First-principles data

r2SCAN meta-GGA run on intermetallic Mg2PdAl3 (11-23) (R-3m) finished: surface energy = 1.0 J/m2
r2SCAN+U run on CoTe2O5 (Pbcn) finished: formation energy = -1.2 eV/atom
r2SCAN+DMFT at 600 K with a fixed double counting, paramagnetic run on intermetallic LaCoNi4 (Cmmm), double counting: fixed, kelvin: 600 finished: paramagnet's gap by DMFT = 0.0 eV
r2SCAN meta-GGA run on RaTi2O5 (Pnma), (010) surface finished: surface energy = 0.8 J/m2
r2SCAN meta-GGA run on lanthanum bismuth oxide (La6BiO12) (R-3) finished: density = 6.51 g/cm³, energy above competing phases = 36 meV/atom, cohesive energy = 6.28 eV/atom, states at Fermi level = 0.51 per eV per atom
r2SCAN meta-GGA run on hafnium molybdenum silicide (Hf2MoSi2) (P4/mbm), (210) slab finished: surface energy = 2.6 J/m2
r2SCAN meta-GGA run on Cd2Ge2AsP3 (30-1) (C2) finished: adsorption energy of whole CH4 in r2SCAN = -0.11 eV
r2SCAN meta-GGA run on nickel selenide (Ni3Se8) (R-3) finished: volume = 19 Å³/atom
r2SCAN meta-GGA run on ThNiSi (I41md) finished: formation energy = -0.8 eV/atom
r2SCAN meta-GGA run on strontium gold selenide (SrAu2Se2) (I4_1/amd) finished: volume = 27 Å³/atom
r2SCAN meta-GGA run on Sm2Hf2O7 (Fd-3m) (remark: 4f levels left out) finished: calculated band gap = 4.2 eV
r2SCAN meta-GGA run on Hg4Zn8O11(OH) (P1), non-spin-polarized finished: density = 7.71 g/cm³, cohesive energy = 3.11 eV/atom, states at Fermi level = 0.065 per eV per atom